{"formula": "diamond cubic Si", "sg": "Fd-3m, no. 227", "case": "(Ge_Si–Au_Si) defect complex, charge 0, spin 3/2, about C3v symmetry, nucleus: Si with 4 Si at 2.35 to 2.36 Å, 5.91 Å from the atom with the most spin, mean of 3 alike", "xc": "HSE06", "remark": "the ground state is unsure; the isotropic part lacks core polarization", "smallest-magnitude principal value of the ²⁹Si hyperfine tensor [MHz]": -5.77, "median-magnitude eigenvalue of A(²⁹Si) [MHz]": -5.94, "largest-magnitude principal value of the ²⁹Si hyperfine tensor [MHz]": -10.5}
{"formula": "4H-SiC", "sg": "P63mc", "case": "F on C's site next to Ti on Si's site, 4H polytype, charge 0, spin 1/2, on the hexagonal site of Si and the quasi-cubic site of C, about Cs symmetry, nucleus: Si with 4 C at 1.88 to 1.90 Å, 5.21 Å from the atom with the most spin, mean of 2 alike", "xc": "HSE06", "remark": "the isotropic part lacks core polarization", "smallest-magnitude principal value of the ²⁹Si hyperfine tensor [MHz]": -15.8, "median-magnitude eigenvalue of A(²⁹Si) [MHz]": -16.3, "largest-magnitude principal value of the ²⁹Si hyperfine tensor [MHz]": -20.2}